DFT results

| formula | theory | energy per unit interface area [J/m²] |
|---|---|---|
| VNi2Ga/GaN(000-1) interface | r²SCAN | 1.64 |
| Ta2Si/ZnO(10-10) interface | r²SCAN | -1.49 |
| Sc/F-terminated diamond(001) interface | r²SCAN | -3.01 |
| NbSn2/GaP(110) interface | r²SCAN | 1.06 |